Q: What does DFT-r2SCAN give for Cs6TaNbPo8 [P-43m, no. 215]?
A: The conduction-band effective mass is 0.90 m₀.

Q: What does DFT-HSE06 give for the (101) face of Ti4VGe3 [I4/mcm, no. 140] (6.6 Å thin film) (remark: doubtful: it includes the strain energy of another functional's geometry)?
A: The γ_surf is 2.07 J/m².

Task: estimate the MACE-MPA-0 (machine-learned potential) result for neutral Cu on the Pt site (next to 8 Al, 1 Cu and 2 Pt) in Pt4Cu2Al9 [P-1, no. 2] (30-atom host supercell, chemical potentials taken from the elemental phases).
Answer: formation energy E_f 2.04 eV

Q: What does BEEF-vdW give for W on the Ta site (site 3 of 3) in HfTa3C3 [R3m, no. 160] (1 out of 12) (remark: doubtful: it includes the strain energy of another functional's geometry)?
A: The substitution energy is 0.56 eV.

Q: What does PET-OMat-S (machine-learned potential) give for Bi2Te3SeCl8 [P1, no. 1] (remark: doubtful: it includes the strain energy of another functional's geometry)?
A: The BiTe2Cl4–BiSe2Cl4 mixing energy (P-1 endmembers as reference) is -4.989 meV per atom.

Task: estimate the r²SCAN+rVV10 result for Pb on the Nb site in NbRh [P4/mmm, no. 123] (1 out of 16) (remark: doubtful).
Answer: substitution energy 0.88 eV

Q: What does DFT-HSE06 give for the (100) surface of TaRuO4 [I41md] (10.2 Å film)?
A: The highest spin magnetic moment among all atomic sites is 1.253 Bohr magnetons.

Q: What does DFT-PBEsol give for a neutral Bi vacancy in SrBi2Al2O7 [R32] (48-atom cell)?
A: The cell spin magnetic moment is 3 Bohr magnetons and the highest spin magnetic moment among all atomic sites is 0.639 Bohr magnetons.

Q: What does PET-MAD-S 1.6 (machine-learned potential) give for SrAuGa2Sn [Imm2]?
A: The cell volume per atom is 23.1 Å³/atom.

Q: What does DFT-PBEsol give for the (100) face of Ba2YO3F [P4/nmm, no. 129] (10.8 Å thin film)?
A: The EA is 1.03 eV.

Task: estimate the SG4 result for Bi on the Sc site (site 2 of 2) in Sc3Hf2ZrN6 [C2/m, no. 12] (1 out of 12).
Answer: density of states within about 0.4 eV of the Fermi energy 0.239 states/eV per atom

Q: What does DFT-HSE06 give for Ag4CuAl3 [P2/m, no. 10]?
A: The calculated band gap is 0.00 eV.

Q: What does DFT-PBEsol give for the (100) face of V2PtNi8 [C2/m, no. 12] (12.4 Å thin film)?
A: The ⟨dNN⟩ is 2.411 Å, the slab thickness d between the centres of the outermost atoms is 11.54 Å and the minimum distance between any two atoms is 2.319 Å.

Task: estimate the DFT-r2SCAN result for a neutral V vacancy in VTa2NbC4 [R3m] (32-atom cell, from the pure elements).
Answer: formation energy E_f 4.53 eV

Q: What does PET-OMat-S (machine-learned potential) give for NiPtBi2 [P-3m1]?
A: The lowest optical phonon frequency at Γ (imaginary shown as negative) is 82.06 cm⁻¹.

Task: estimate the DFT-HSE06 result for the (100) face of CaIrCoSi2 [I-4m2, no. 119] (4.0 Å thin film).
Answer: density of states within about 0.2 eV of the Fermi energy 0.348 states/eV per atom, spin polarization near EF 12.43 % and highest spin magnetic moment among all atomic sites 1.809 Bohr magnetons